{"formula": "amorphous In-Ga-Zn-O (In:Ga:Zn = 3:1:2)", "case": "Zn atom (neighbours O at 1.93, 1.98 and 2.01 Å; H at 1.68 Å; nearest metal In at 2.98 Å; 1.68 Å from the defect) at interstitial H (charge -1; as H on metal; nearest metals Zn at 1.7 Å, In at 1.9 Å, Ga at 2.4 Å, Zn at 3.2 Å and In at 3.3 Å)", "xc": "LAK on r2SCAN geometries", "remark": "such values missed their lab check; a learned potential made the glass; usually not the lowest form at this charge; the sign means little, as η is near 1", "⁶⁷Zn quadrupolar coupling constant C_Q [MHz]": -15.1, "EFG tensor asymmetry": 0.92}
{"formula": "amorphous In-Ga-Zn-O (In:Ga:Zn = 1:1:2)", "case": "Zn atom (bonded to 4 O at 1.93 to 2.09 Å) (the higher in coupling of 2 such), non-defective cell, melt-quench realization 6", "xc": "DFT (r2SCAN)", "remark": "such values missed their lab check; a learned potential made the glass", "⁶⁷Zn quadrupolar coupling constant C_Q [MHz]": 31.5, "EFG tensor asymmetry": 0.43}
{"formula": "InGaZnO4 (amorphous, quench rate = 3 K/ps)", "case": "Zn atom (bonded to 4 O; 3.99 Å from the defect) at interstitial H (charge -1; as a hydroxyl; nearest metals Zn at 2.5 Å, Ga at 2.7 Å, Ga at 2.8 Å, Zn at 2.8 Å and In at 2.9 Å)", "xc": "LAK on r2SCAN geometries", "remark": "such values missed their lab check; a learned potential made the glass; metals trap two of the electrons, and in HSE06 such forms are almost never as stable as charge +1", "⁶⁷Zn quadrupolar coupling constant C_Q [MHz]": -18.5}
{"formula": "amorphous Ga-Zn oxide (Ga:Zn = 1:2)", "case": "Zn atom (bonded to 4 O at 1.92 to 2.13 Å), defect-free, quenched sample 1", "xc": "LAK on r2SCAN geometries", "remark": "such values missed their lab check; a learned potential made the glass", "⁶⁷Zn quadrupolar coupling constant C_Q [MHz]": 23.7}
{"formula": "amorphous In-Zn oxide (In:Zn = 1:5)", "case": "Zn atom (bonded to 4 O; to 5 O without the defect; 2.55 Å from the defect) at an O vacancy (charge +2; the missing O was bonded to 3 In and 2 Zn; nearest metals In at 2.5 Å, In at 2.5 Å, Zn at 2.5 Å, In at 2.6 Å and Zn at 2.7 Å)", "xc": "DFT (r2SCAN)", "remark": "such values missed their lab check; a learned potential made the glass", "⁶⁷Zn quadrupolar coupling constant C_Q [MHz]": 15.4, "EFG tensor asymmetry": 0.25}
{"formula": "amorphous In-Ga-Zn-O (In:Ga:Zn = 5:1:6)", "case": "Zn atom (bonded to 4 O; 3.92 Å from the defect) at an O vacancy (charge +2; the missing O was bonded to 4 In; nearest metals In at 1.8 Å, In at 2.2 Å, In at 2.2 Å, In at 2.8 Å and In at 3.6 Å)", "xc": "LAK on r2SCAN geometries", "remark": "such values missed their lab check; a learned potential made the glass; includes a lasting rearrangement of the glass", "⁶⁷Zn quadrupolar coupling constant C_Q [MHz]": -24.5}
{"formula": "amorphous oxide of Ga and Zn in the atomic ratio 1:5", "case": "Zn atom (bonded to 3 O; to 4 O without the defect; 1.73 Å from the defect) at an O vacancy (charge 0; the missing O was bonded to 4 Zn; nearest metals Zn at 1.6 Å, Zn at 1.7 Å, Zn at 1.7 Å, Zn at 1.9 Å and Zn at 3.7 Å)", "xc": "LAK on r2SCAN geometries", "remark": "such values missed their lab check; a learned potential made the glass", "⁶⁷Zn quadrupolar coupling constant C_Q [MHz]": 18.5}
{"formula": "amorphous In-Ga-Zn-O (In:Ga:Zn = 1:1:4)", "case": "Zn atom (bonded to 4 O at 1.88 to 2.08 Å) (the highest in coupling of 3 such), non-defective cell, melt-quench realization 2", "xc": "r2SCAN with semicore states", "remark": "such values missed their lab check; a learned potential made the glass", "⁶⁷Zn quadrupolar coupling constant C_Q [MHz]": 23.5}
{"formula": "amorphous In-Ga-Zn-O (In:Ga:Zn = 1:3:2)", "case": "Zn atom (bonded to 4 O; 3.86 Å from the defect) at interstitial H (charge -1; as a hydroxyl; nearest metals Zn at 2.6 Å, In at 2.6 Å, In at 2.7 Å, Ga at 3.0 Å and Ga at 3.1 Å)", "xc": "LAK on r2SCAN geometries", "remark": "such values missed their lab check; a learned potential made the glass; metals trap two of the electrons, and in HSE06 such forms are almost never as stable as charge +1; the sign means little, as η is near 1", "⁶⁷Zn quadrupolar coupling constant C_Q [MHz]": 9.7}
{"formula": "amorphous In-Ga-Zn-O (In:Ga:Zn = 2:1:2)", "case": "Zn atom (bonded to 4 O; 2.45 Å from the defect) at interstitial H (charge +1; as a hydroxyl; nearest metals Zn at 2.4 Å, Zn at 2.5 Å, In at 2.8 Å, Ga at 3.0 Å and In at 3.1 Å)", "xc": "LAK on r2SCAN geometries", "remark": "such values missed their lab check; a learned potential made the glass", "⁶⁷Zn quadrupolar coupling constant C_Q [MHz]": 16.3}
{"formula": "amorphous In-Ga-Zn-O (In:Ga:Zn = 2:1:1)", "case": "Zn atom (bonded to 5 O; 3.49 Å from the defect) at interstitial H (charge -1; as H on metal; nearest metals Zn at 1.7 Å, In at 1.9 Å, In at 2.6 Å, Zn at 2.7 Å and In at 3.0 Å)", "xc": "DFT (r2SCAN)", "remark": "such values missed their lab check; a learned potential made the glass; usually not the lowest form at this charge", "⁶⁷Zn quadrupolar coupling constant C_Q [MHz]": -19.8, "EFG tensor asymmetry": 0.80}
{"formula": "amorphous oxide of In and Zn in the atomic ratio 1:3", "case": "Zn atom (bonded to 4 O at 1.97 to 2.10 Å), non-defective cell, melt-quench realization 3", "xc": "LAK on r2SCAN geometries", "remark": "such values missed their lab check; a learned potential made the glass", "⁶⁷Zn quadrupolar coupling constant C_Q [MHz]": 16.7}
{"formula": "amorphous oxide of In and Zn in the atomic ratio 1:1", "case": "Zn atom (bonded to 5 O at 1.95 to 2.20 Å), non-defective cell, melt-quench realization 2", "xc": "DFT (r2SCAN)", "remark": "such values missed their lab check; a learned potential made the glass", "⁶⁷Zn quadrupolar coupling constant C_Q [MHz]": 12.0, "EFG tensor asymmetry": 0.88}
{"formula": "amorphous In-Ga-Zn-O (In:Ga:Zn = 1:3:6)", "case": "Zn atom (bonded to 4 O; 3.87 Å from the defect) at an O vacancy holding two H (charge +2; as one H on metal and a hydroxyl; the missing O was bonded to 1 Ga and 3 Zn; nearest metals Ga at 1.7 Å, Zn at 2.0 Å, Zn at 2.1 Å, Zn at 2.4 Å and Ga at 3.3 Å)", "xc": "HSE06 on r2SCAN geometries", "remark": "such values missed their lab check; a learned potential made the glass; includes a lasting rearrangement of the glass", "⁶⁷Zn quadrupolar coupling constant C_Q [MHz]": -27.0}
{"formula": "amorphous In-Ga-Zn oxide (In:Ga:Zn = 1:2:1)", "case": "Zn atom (bonded to 4 O; 3.63 Å from the defect) at an O vacancy holding one H (charge +1; as H on metal; the missing O was bonded to 1 In, 2 Ga and 1 Zn; nearest metals Ga at 1.8 Å, Ga at 2.1 Å, In at 2.2 Å, Zn at 2.4 Å and Zn at 3.6 Å)", "xc": "HSE06 on r2SCAN geometries", "remark": "such values missed their lab check; a learned potential made the glass", "⁶⁷Zn quadrupolar coupling constant C_Q [MHz]": -23.4}
{"formula": "amorphous oxide of In and Zn in the atomic ratio 2:1", "case": "Zn atom (bonded to 5 O at 1.96 to 2.07 Å), non-defective cell, melt-quench realization 2", "xc": "LAK on r2SCAN geometries", "remark": "such values missed their lab check; a learned potential made the glass", "⁶⁷Zn quadrupolar coupling constant C_Q [MHz]": -11.4}